Computed values

Q: What does PBEsol give for MnCoAs4 [P2/m, monoclinic]?
A: The net spin moment is 0.14 μ_B/atom.

Task: estimate the SevenNet-l3i5 (machine-learned potential) result for CsLuSeS [P2/m, monoclinic] (1:1 superlattice).
Answer: ΔH_f -1.75 eV per atom

Q: What does PET-OMat-S (machine-learned potential) give for Ga3AlP2SbAs [Cm] (3 + 3 superlattice)?
A: The ΔH_f is -0.31 eV per atom.

Q: What does rVV10 give for Zr2SSe3 [P-3m1, trigonal] (remark: doubtful)?
A: The average DOS within approximately ±0.4 eV of the Fermi level is 0.267 states/eV per atom.

Task: estimate the PBE result for CsK3Cd2Hg2Sb4 [Pm, monoclinic] (1:1 superlattice).
Answer: average bond length from Hg to its 3 closest atoms 2.835 Å and average bond length from Cd to its 3 closest atoms 2.832 Å

Q: What does PET-MAD-S 1.6 (machine-learned potential) give for WGe2 [I4/mmm, tetragonal]?
A: The VRH shear modulus G is 138.1 GPa, the Young's modulus (Voigt–Reuss–Hill average) is 326.7 GPa, the second-order elastic constant C11 is 319.9 GPa, the second-order elastic constant C12 is 104.3 GPa, the second-order elastic constant C13 is 81.82 GPa and the second-order elastic constant C33 is 368.4 GPa.

Q: What does vdW-DF2 give for HfTiSiGe [Pmma, orthorhombic] (2:2 superlattice) (remark: doubtful: it relaxed to a cell whose proportions differ from the given one's by over 8%)?
A: The ΔH_f is -0.22 eV per atom.

Q: What does PBEsol give for ScInO3 [P3m1, trigonal] (1:1 superlattice)?
A: The mass density is 5.892 g/cm^3, the mean nearest-neighbour distance is 2.115 Å, the length of lattice vector a is 3.371 Å, the c-axis lattice parameter is 5.950 Å, the average bond length from Sc to its 7 closest atoms is 2.240 Å and the average bond length from In to its 7 closest atoms is 2.298 Å.

Q: What does r2SCAN+D3(BJ) give for an atomically thin sheet of InTe (2L, parallel orientation, Te eclipsing Te)?
A: The theoretical band-gap energy is 1.60 eV.

Q: What does r2SCAN+rVV10 give for WMoSe2S2 [P3m1, trigonal] (4:4 superlattice)?
A: The VRH shear modulus G is 38.96 GPa, the Young's modulus (Voigt–Reuss–Hill average) is 94.49 GPa and the isotropic Poisson ratio (VRH) is 0.213.

Q: What does PBE give for CoIr [P-3m1, trigonal] (2:2 superlattice)?
A: The average DOS within approximately ±0.4 eV of the Fermi level is 1.089 states/eV per atom, the spin polarisation in the vicinity of the Fermi level is -3.22 % and the highest spin magnetic moment among all atomic sites is 1.639 μ_B.

Task: estimate the PBEsol result for CsRbSe [P4/nmm, tetragonal] (1:1 superlattice).
Answer: mass density 3.679 g/cm^3, mean nearest-neighbour distance 3.501 Å, length of lattice vector a 5.745 Å, c-axis lattice parameter 8.135 Å, average bond length from Rb to its 4 closest atoms 3.462 Å and average bond length from Cs to its 4 closest atoms 3.578 Å

Q: What does SevenNet-0 (machine-learned potential) give for Bi2ScAlO6 [R3, rhombohedral] (2:2 superlattice)?
A: The volume per atom is 12.7 Å³ per atom.

Q: What does r2SCAN+rVV10 give for 3R-MoSSe?
A: The second-order elastic constant C33 is 45.05 GPa, the second-order elastic constant C44 is 15.06 GPa and the isotropic Poisson ratio (VRH) is 0.227.

Q: What does PBE+D3(BJ) give for an atomically thin sheet of ZrS2 (bilayer, parallel stacking, S over Zr)?
A: The interlayer binding energy E_b of the two sheets is 0.340 J/m^2.

Task: estimate the PBEsol result for Ti2SiGe [Pmmm].
Answer: theoretical band-gap energy 0.00 eV